## hexagonal Mg$_2$Ga (P-62m)
HSE06 hybrid DFT results
density of states within about 0.2 eV of the Fermi level: 0.232 states/eV per atom